Formula; Case; Functional; Remark; Result
the reaction (CH3)3CNH2* → (CH3)3CNH* + H* on N-terminated ε-TaN(10-11); -; harmonic transition-state theory on optB88-vdW//rev-vdW-DF2; the same calculation in rev-vdW-DF2 missed its lab check on barriers; "log10 of the forward rate constant in s⁻¹ (200 °C) 5.7; log10 of the forward rate constant in s⁻¹ (300 °C) 7.0; log10 of the forward rate constant in s⁻¹ (400 °C) 7.9; log10 of the backward rate constant in s⁻¹ (300 °C, per site at unit coverages) -3.6; log10 of the reaction probability per collision from the gas (300 °C) 0.0"
SiH3F* dissociation to SiH3* + F* at the (321) surface of molybdenum; -; harmonic transition-state theory on r²SCAN+rVV10//rev-vdW-DF2; "the same calculation in rev-vdW-DF2 missed its lab check on barriers; it probably has a faster way to split; only an estimate, as no saddle converged"; "log10 of the forward rate constant in s⁻¹ (200 °C) 5.0; log10 of the forward rate constant in s⁻¹ (300 °C) 6.4; log10 of the forward rate constant in s⁻¹ (400 °C) 7.3; log10 of the backward rate constant in s⁻¹ (300 °C, per site at unit coverages) -2.9; log10 of the reaction probability per collision from the gas (300 °C) 0.0"
the reaction Al(C2H5)3F* → Al(C2H5)3* + F* on Al-terminated RuAl(100); -; harmonic transition-state theory on optB88-vdW//rev-vdW-DF2; "the same calculation in rev-vdW-DF2 missed its lab check on barriers; only an estimate, as no saddle converged"; "log10 of the forward rate constant in s⁻¹ (200 °C) 3.7; log10 of the forward rate constant in s⁻¹ (300 °C) 4.8; log10 of the forward rate constant in s⁻¹ (400 °C) 5.7; log10 of the backward rate constant in s⁻¹ (300 °C, per site at unit coverages) 7.8"
Si3H8* dissociation to SiH3SiH2* + SiH3* on Si-precovered NiSi(111) (Ni/Si termination, 2.6 Si adatoms nm⁻²); periodic surface cell of 1.16 square nanometres; harmonic transition-state theory on optB88-vdW//rev-vdW-DF2; "the same calculation in rev-vdW-DF2 missed its lab check on clean surfaces' barriers; DFT didn't follow the whole path"; "log10 of the forward rate constant in s⁻¹ (200 °C) 3.0; log10 of the forward rate constant in s⁻¹ (300 °C) 4.3; log10 of the forward rate constant in s⁻¹ (400 °C) 5.2; log10 of the backward rate constant in s⁻¹ (300 °C, per site at unit coverages) -3.6; log10 of the reaction probability per collision from the gas (300 °C) -6.8"
the reaction CCOH* → CCO* + H* on Rh(211); -; harmonic transition-state theory on optB88-vdW//rev-vdW-DF2; the same calculation in rev-vdW-DF2 missed its lab check on barriers; "log10 of the forward rate constant in s⁻¹ (200 °C) 3.2; log10 of the forward rate constant in s⁻¹ (300 °C) 5.0; log10 of the forward rate constant in s⁻¹ (400 °C) 6.2; log10 of the backward rate constant in s⁻¹ (300 °C, per site at unit coverages) 1.9"
*NbCl5 + *SiCl3 → *NbCl4 + *SiCl4 on Si-terminated NbSi2(10-12); -; harmonic transition-state theory on rev-vdW-DF2; "this method missed its lab check on barriers; the surface itself rearranges; a much lower path may exist; further bonds break past the saddle"; "log10 of the forward rate constant in s⁻¹ (200 °C, per site at unit coverages) -1.2; log10 of the forward rate constant in s⁻¹ (300 °C, per site at unit coverages) 1.3; log10 of the forward rate constant in s⁻¹ (400 °C, per site at unit coverages) 3.0; log10 of the backward rate constant in s⁻¹ (300 °C, per site at unit coverages) 5.2"
reaction Ru(Me-amd)2(CO)2* + O* → Ru(Me-amd)(CO)2* + CH3NC(CH3)(O)NCH3* on Ru(0001); Me-amd: N,N'-dimethylacetamidinate; harmonic transition-state theory on rev-vdW-DF2; "this method missed its lab check on barriers; only an estimate, as no saddle converged"; "log10 of the forward rate constant in s⁻¹ (200 °C, per site at unit coverages) 1.5; log10 of the forward rate constant in s⁻¹ (300 °C, per site at unit coverages) 3.6; log10 of the forward rate constant in s⁻¹ (400 °C, per site at unit coverages) 5.2; log10 of the backward rate constant in s⁻¹ (300 °C, per site at unit coverages) 1.1"
Al(C2H5)* → Al* + C2H5* on the Al/Rh-terminated RhAl(110) surface; -; harmonic transition-state theory on rev-vdW-DF2; this method missed its lab check on barriers; "log10 of the forward rate constant in s⁻¹ (200 °C) -1.9; log10 of the forward rate constant in s⁻¹ (300 °C) 0.6; log10 of the forward rate constant in s⁻¹ (400 °C) 2.3; log10 of the backward rate constant in s⁻¹ (300 °C, per site at unit coverages) 8.5"
the reaction CHCHC* → CHC* + CH* on Si-terminated tetragonal WSi2(112); -; harmonic transition-state theory on rev-vdW-DF2; "this method missed its lab check on barriers; a much lower path may exist"; "log10 of the forward rate constant in s⁻¹ (200 °C) -10.5; log10 of the forward rate constant in s⁻¹ (300 °C) -6.4; log10 of the forward rate constant in s⁻¹ (400 °C) -3.5"
surface reaction Mo(NH2)(HF)F3(ads) → Mo(NH2)F3(ads) + HF(ads) on Mo/N-terminated β-Mo2N(001); -; harmonic transition-state theory on optB88-vdW//rev-vdW-DF2; the same calculation in rev-vdW-DF2 missed its lab check on barriers; "log10 of the forward rate constant in s⁻¹ (200 °C) 11.3; log10 of the forward rate constant in s⁻¹ (300 °C) 11.6; log10 of the forward rate constant in s⁻¹ (400 °C) 11.7"
splitting of surface-bound SiH2SiH2 into 2 surface-bound SiH2 fragments on the ruthenium/silicon-terminated (110) face of CsCl-type RuSi; -; harmonic transition-state theory on RPBE//rev-vdW-DF2; a bond is so stretched that an adsorbate may be little more than its pieces; "log10 of the forward rate constant in s⁻¹ (200 °C) 3.8; log10 of the forward rate constant in s⁻¹ (300 °C) 5.3; log10 of the forward rate constant in s⁻¹ (400 °C) 6.3"
elementary step TiH(NH2)* → TiH* + NH2* on TiN(100) with mixed N/Ti termination; -; harmonic transition-state theory on optB88-vdW//rev-vdW-DF2; the same calculation in rev-vdW-DF2 missed its lab check on barriers; "log10 of the forward rate constant in s⁻¹ (200 °C) -8.5; log10 of the forward rate constant in s⁻¹ (300 °C) -4.8; log10 of the forward rate constant in s⁻¹ (400 °C) -2.2; log10 of the backward rate constant in s⁻¹ (300 °C, per site at unit coverages) 10.6"
reaction Ni(EtCp)* + O* → Ni* + cyclo[C(CH2CH3)(O)CHCHCHCH]* on Ni(111); -; harmonic transition-state theory on r²SCAN+rVV10//rev-vdW-DF2; "the same calculation in rev-vdW-DF2 missed its lab check on barriers; close to its periodic image, so may depend on the cell's size; DFT didn't follow the whole path"; "log10 of the forward rate constant in s⁻¹ (200 °C, per site at unit coverages) -7.1; log10 of the forward rate constant in s⁻¹ (300 °C, per site at unit coverages) -3.7; log10 of the forward rate constant in s⁻¹ (400 °C, per site at unit coverages) -1.4; log10 of the backward rate constant in s⁻¹ (300 °C, per site at unit coverages) 8.3"
SiCl3CH3_ads → SiCl2CH3_ads + Cl_ads on silicon-terminated Mo3Si(110); -; harmonic transition-state theory on r²SCAN+rVV10//rev-vdW-DF2; the same calculation in rev-vdW-DF2 missed its lab check on barriers; "log10 of the forward rate constant in s⁻¹ (200 °C) 7.4; log10 of the forward rate constant in s⁻¹ (300 °C) 8.1; log10 of the forward rate constant in s⁻¹ (400 °C) 8.7; log10 of the backward rate constant in s⁻¹ (300 °C, per site at unit coverages) 2.0; log10 of the reaction probability per collision from the gas (300 °C) -3.9"
the reaction Al(CH3CH(CH2)CH3)I* → AlI* + CH3CH(CH2)CH3* on Al-terminated Al3Ta(110); -; harmonic transition-state theory on RPBE//rev-vdW-DF2; -; "log10 of the forward rate constant in s⁻¹ (200 °C) 4.4; log10 of the forward rate constant in s⁻¹ (300 °C) 5.8; log10 of the forward rate constant in s⁻¹ (400 °C) 6.8"
elementary step CHNH2* → NH2* + CH* on NiAl(110) with mixed Al/Ni termination; -; harmonic transition-state theory on r²SCAN+rVV10//rev-vdW-DF2; the same calculation in rev-vdW-DF2 missed its lab check on barriers; "log10 of the forward rate constant in s⁻¹ (200 °C) 4.8; log10 of the forward rate constant in s⁻¹ (300 °C) 6.4; log10 of the forward rate constant in s⁻¹ (400 °C) 7.6; log10 of the backward rate constant in s⁻¹ (300 °C, per site at unit coverages) 1.2"